Simulation summary

Co6Pd2SiGe3 [P3m1] / PET-OMat-S (machine-learned potential) (remark: without LO-TO splitting) / highest Γ-point phonon frequency: 358 cm^-1